DFT results

At the HISS level, the V_In-Al_Zn associate in InGaZnO4 [P2/m, no. 10] (cation-ordered structure, In site coordinated by 6 O, average distance 2.19 Å, total magnetic moment 1 μB for q = +1 and 2 μB for q = 0, metastable configuration for q = +1) (remark: the same atoms are lower as another defect; may be a broken-symmetry spin state; one charge is never the lowest (negative U); the spin is unsure; this method missed its lab check) shows a (+/0) defect level above the top of the valence band of 1.13 eV and a (+/0) defect level below the bottom of the conduction band of 2.91 eV.